| Compound | Symmetry | Theory | Result | expt. |
|---|---|---|---|---|
| monoclinic MoO3·2H2O | C2/m, no. 12 | HSE06 hybrid DFT | computed energy gap 4.78 eV | - |
| YNi4B | P6/mmm | r2SCAN, for the best-conducting or the mean polarisation | lowest plasmon energy (best-conducting or mean polarization) 12.03 eV | - |
| In2Ga4O9 | P63/mcm | an optimally tuned hybrid (PBE-based, with a spin-orbit correction) | computed Eg,dir − Eg,fund (OT hybrid functional) 0.12 eV | - |
| BiCl3 | R-3c | r2SCAN meta-GGA | formation energy -1.14 eV atom⁻¹ | BiCl3 (phase not stated): formation enthalpy = -379 kJ/mol (298 K) |